With HSE06 hybrid DFT, we obtain for SnZr2 in Cmmm, No. 65 a Debye temperature derived from elastic moduli of 306.9 K.
Calculations on Ru2MoNb3 in Cmmm, No. 65 with DFT (PBEsol) yield a Debye temperature derived from elastic moduli of 400.6 K.
With DFT (PBEsol), we obtain for AuLa2Ca in R-3m, No. 166 a Debye temperature derived from elastic moduli of 118.0 K.
Calculations on AgYLaSr in P4mm, No. 99 with DFT (PBEsol) yield a Debye temperature derived from elastic moduli of 182.2 K.
Calculations on GeTi3O8 in P2/m, No. 10 with DFT (PBEsol) yield a Debye temperature derived from elastic moduli of 761.8 K.
With HSE06 hybrid DFT, we obtain for NbSc2NaO6 in R3, No. 146 a Debye temperature derived from elastic moduli of 581.5 K.
Calculations on In3GaAlSb5 in Imm2 with DFT (PBEsol) yield a Debye temperature derived from elastic moduli of 217.3 K.
With DFT (PBEsol), we obtain for GaAg3 in P-6m2, No. 187 a Debye temperature derived from elastic moduli of 242.4 K.
Calculations on ZnCs4Sb2 in R-3m, No. 166 with DFT (PBEsol) yield a Debye temperature derived from elastic moduli of 98.37 K.
With DFT (PBEsol), we obtain for ZrTiZn in I4mm a Debye temperature derived from elastic moduli of 325.4 K.
With r2SCAN meta-GGA, we obtain for In4N3P in Cm, No. 8 a Debye temperature derived from elastic moduli of 339.6 K.
With DFT (PBEsol), we obtain for AlB3As4 in R3m, No. 160 a Debye temperature derived from elastic moduli of 508.9 K.